{"compound": "baddeleyite-type hafnium oxide", "system": "Nb–N complex (Nb_Hf–N_i), charge +2, C1 symmetry", "method": "HSE06 at r2SCAN's lattice", "mean separation of the defect's nitrogen atom from 2 neighbouring oxygen atoms [Å]": 1.430}